{"compound": "CaPb", "space_group": "Pm-3m", "method": "r²SCAN, from the optical spectrum", "Drude plasma energy ħω_p [eV]": 7.26}